Computed values

According to r2SCAN, Cu<sub>3</sub>Zn [Imm2] has a mean Bader basin volume (Cu) of 12.0 Å³ and a mean Bader basin volume (Zn) of 11.8 Å³.

At the r2SCAN level, BaGa<sub>7</sub> [C2/m] shows a mean Bader basin volume (Ba) of 27.4 Å³ and a mean Bader basin volume (Ga) of 20.9 Å³.